When a Mn_{Zr} center in monoclinic ZrO2 (P2_1/c) (charge -2, spin 5/2, about C1 symmetry, nucleus: Zr with 7 O at 1.97 to 2.33 Å, 3.85 Å from the atom with the most spin) is calculated with r²SCAN on HSE06 geometries (remark: hardly checked against measurements for such a metal; the isotropic part lacks core polarization; in a test radical the isotropic part was over 25% off the all-electron value), the axial hyperfine parameter b of ⁹¹Zr (defined by A∥ = a + 2b) is -0.20 MHz.
When the (V_{O} + W_{Hf}) complex in HfZrO4 (Pc) (polar orthorhombic phase, Hf and Zr in alternate (001) planes, charge -1, spin 1/2, on the O site with 1 Hf and 2 Zr at a mean 2.11 Å, about C1 symmetry, nucleus: Zr with 6 O at 2.02 to 2.27 Å, 3.1 Å from the atom with the most spin) is calculated with HSE06 (remark: hardly checked against measurements for such a metal; this charge is never the stable one; the ground state is unsure; the isotropic part lacks core polarization), the axial hyperfine parameter b of ⁹¹Zr (defined by A∥ = a + 2b) is -1.78 MHz.